DFT results

Q: What does one-shot HSE06 on r2SCAN+rVV10 orbitals and geometries give for a vacuum-separated HfO2 (001) slab containing 4 cation planes and constructed from the tetragonal structure (space group P42/nmc) (H2O adsorbed on both surfaces at 2 per 25 Å² each, indexed to lattice parameters 3.6, 3.6 and 5.2 Å) (remark: not checked against measurements)?
A: The ΔE_bulk of the parent phase relative to the m-phase (P21/c) is 155.5 meV per cation.

Task: estimate the LDA on r2SCAN+rVV10 geometries result for a free-standing (210) film of 3 cation layers cut from antipolar orthorhombic (Pbca) Hf0.5Zr0.5O2 (indexed on a 10.0 × 5.2 × 5.1 Å cell, Hf and Zr in alternate planes, bare) (remark: not checked against measurements).
Answer: ΔE_bulk of the parent phase relative to the m-phase (P21/c) 27.2 meV per cation